Computed values

orthorhombic SrLa5In6 (space group Immm) by r2SCAN => volume 31 A^3/atom
cubic RuSeTe (space group P2_13) by HSE06 => calculated smallest direct gap 1.498 eV
Ti5Si3 (space group P63/mcm), Pb substituting for Ti (8-fold site), 1 in 30 by r²SCAN+SOC (remark: doubtful: it includes the strain energy of another functional's geometry) => substitutional energy 4.5 eV
trigonal In4NP3 (space group P3m1), (11-20)-oriented surface, 4.0 Å film by PBEsol => conduction band minimum below the vacuum level 3.6 eV